{"compound": "GaAs(110) with full OH coverage of the surface Ga sites and full H coverage of the surface As sites (one per site)", "system": "reaction O-H* + AlMe3 → O-AlMe2* + CH4 (first ligand exchange), cell cross-section 1.35 nm² parallel to the surface", "method": "r2SCAN+rVV10", "QTAIM (Bader) charge of the reacting H atom at the transition state [e]": 0.47, "QTAIM (Bader) charge of the reacting Al atom at the transition state [e]": 2.43, "QTAIM (Bader) charge of the reacting C atom at the transition state [e]": -0.59}
{"compound": "hydroxylated wurtzite ZnO(10-10) with 3.0 terminal OH, 3.0 bridging OH and 3.0 H2O per nm²", "system": "reaction O-H* + Zr(NMe2)4 → O-Zr(NMe2)3* + HNMe2 (first ligand exchange), cell cross-section 1.34 nm² parallel to the surface", "method": "r2SCAN+rVV10", "remark": "the saddle covers only a later part of the step", "QTAIM (Bader) charge of the reacting H atom at the transition state [e]": 0.48, "QTAIM (Bader) charge of the reacting Zr atom at the transition state [e]": 2.41, "QTAIM (Bader) charge of the reacting N atom at the transition state [e]": -1.20}
{"compound": "hydroxylated rutile SnO2(110) with terminal OH at 4.7 nm⁻² and bridging OH at 4.7 nm⁻²", "system": "reaction O-H* + Sn(hmds)2 → O-Sn(hmds)* + SiMe3(NHSiMe3) (first ligand exchange; hmds = bis(trimethylsilyl)amido), cell cross-section 1.29 nm² parallel to the surface", "method": "r2SCAN+rVV10", "remark": "crowded by its periodic images; other bonds change too; sensitive to the slab's thickness", "QTAIM (Bader) charge of the reacting H atom at the transition state [e]": 0.60, "QTAIM (Bader) charge of the reacting Sn atom at the transition state [e]": 1.48, "QTAIM (Bader) charge of the reacting N atom at the transition state [e]": -2.10}
{"compound": "hydroxylated α-cristobalite SiO2(101) (single silanols, 4.9 OH/nm²)", "system": "reaction Ge-O-H* + Ti(OMe)4 → Ge-O-Ti(OMe)3* + MeOH (next cycle's ligand exchange; following O-H* + GeCl4 → O-GeCl3* + HCl and then O-GeCl3* + H2O → O-GeCl2(OH)* + HCl and then O-GeCl2(OH)* + H2O → O-GeCl(OH)2* + HCl and then O-GeCl(OH)2* + H2O → O-Ge(OH)3* + HCl; the grafted Ge is bonded to one O of the surface), calculated in a cell of 1.63 square nanometers", "method": "r2SCAN+rVV10", "remark": "charges from the smooth valence density", "Bader charge QB (reacting H, TS) [e]": 0.64, "Bader charge QB (reacting Ti, TS) [e]": 2.25}